DFT results

K6CuSi2O8 (P-1) by r²SCAN => shear modulus of elasticity 21.0 GPa, modulus of elasticity in tension 54.1 GPa, Poisson's coefficient ν 0.28, calculated density 2.78 g/cc, B 40.2 GPa, A^U 0.95
Br2 Cl1 In1 Sn1 (Imm2, No. 44) by r²SCAN+rVV10 => energy offset between the first and second valence bands 1.53 eV
C5 Ni1 Ti7 (Cmcm, No. 63) by r²SCAN => avg. Im ε$_{inter}$ for λ from 800 to 2500 nm 35
C1 Mg1 Sc2 Zr1 (P4/mmm, No. 123) by r²SCAN => elastic constant C$_{11}$ 182 GPa, elastic constant C$_{12}$ 49.1 GPa, elastic constant C$_{13}$ 52.9 GPa, elastic constant C$_{33}$ 224 GPa, elastic constant C$_{44}$ 77.7 GPa, elastic constant C$_{66}$ 75.3 GPa
Y4AuGa3 (Pmm2) by r²SCAN => elastic constant C$_{44}$ 50.3 GPa, elastic constant C$_{55}$ 31.8 GPa, elastic constant C$_{66}$ 69.5 GPa
dirubidium telluride (P6$_3$/mmc, No. 194) by r²SCAN+rVV10 => elastic constant C$_{11}$ 32.0 GPa, elastic constant C$_{12}$ 20.8 GPa, elastic constant C$_{13}$ 5.4 GPa, elastic constant C$_{33}$ 24.5 GPa, elastic constant C$_{44}$ 8.9 GPa
La1 S6 Tm3 (P2$_1$/m, No. 11) by r²SCAN => effective mass of electrons along the crystallographic b axis 0.43 mₑ, m$_e$* at 12° from [101] 0.83 mₑ, m$_e$* at 13° from [10−1] 1.3 mₑ
BaPb2F6 (C2/m) by r²SCAN => electron effective mass 1.10 mₑ